compound  space group  case  functional  remark  result
Ba3SrSn2O8  Amm2  -  r2SCAN-L  -  mean electron mass 0.39 electron masses
Au<sub>2</sub>Ag<sub>2</sub>Sn  C2/c  -  GGA-PBEsol  -  density of states within about 0.4 eV of the Fermi level 0.276 states/eV per atom
TiNi<sub>5</sub>Si  P4/mmm  -  r2SCAN meta-GGA  -  density of states within about 0.4 eV of the Fermi level 0.346 states/eV per atom
perovskite BaSnO<sub>3</sub>  -  B incorporated on the Sn sublattice (B<sub>Sn</sub>), 1 out of 8  vdW-DF-cx  doubtful: it includes the strain energy of another functional's geometry  substitution energy 1.4 eV
TiVPt<sub>3</sub>Si<sub>5</sub>  P3m1  -  r2SCAN meta-GGA  -  density of states within about 0.4 eV of the Fermi level 0.531 states/eV per atom
SmPt2Ge2  P4/nmm, No. 129  (100) facet, slab thickness = 4.3 Å  PBEsol+SOC  -  computed band gap 0.0 eV
Ti<sub>2</sub>PdN  R-3m  (11-20) slab, d<sub>slab</sub> = 8.8 Å  r2SCAN meta-GGA  -  mean distance to the nearest neighbour 2.185 Å; distance between the film's outermost nuclei 7.329 Å; shortest distance between two atoms 1.933 Å
LaY<sub>14</sub>Zr  P4/mmm  neutral missing Y atom (v<sub>Y</sub>) (site 2 of 5), pure-element reservoirs, 32-atom supercell  r2SCAN meta-GGA  -  defect formation energy 2.0 eV
Sr<sub>4</sub>SbBr<sub>5</sub>  C2/m  (010) slab, d<sub>slab</sub> = 9.2 Å  BEEF-vdW  doubtful: it includes the strain energy of another functional's geometry  surface energy 0.4 J/m²
MgRh<sub>2</sub>Zn<sub>2</sub>  -  (100) thin film, ≈14-Å-thick layer, indices in the ordered crystal's lattice basis  HSE06 hybrid DFT  -  density of states within about 0.2 eV of the Fermi level 0.280 states/eV per atom
Ag<sub>5</sub>Cu<sub>2</sub>  I4/mmm  Au incorporated on the Ag sublattice (Au<sub>Ag</sub>) (site 3 of 3), 1 out of 25  r2SCAN+D4  doubtful: it includes the strain energy of another functional's geometry  substitution energy -0.3 eV
Ir<sub>2</sub>Rh  P-3m1  (0001) slab, d<sub>slab</sub> = 19.8 Å  HSE06 hybrid DFT  -  computed band gap 0.0 eV
CaSc2SiN4  Cmcm  neutral Ca vacancy, 48-atom cell, from the pure elements  BEEF-vdW  doubtful: it includes the strain energy of another functional's geometry  defect formation energy 5.3 eV
ZrIrCuAl  F-43m  (110) slab, d<sub>slab</sub> = 8.9 Å  GGA-PBEsol  -  surface energy 1.8 J/m²
Nb<sub>3</sub>Co<sub>2</sub>RuSi<sub>3</sub>  Amm2  -  mBEEF  -  net moment 0.2 μB per atom
SrAu3  R-3m  (10-10) surface, 12.1 Å film  HSE06 hybrid DFT  -  computed band gap 0.0 eV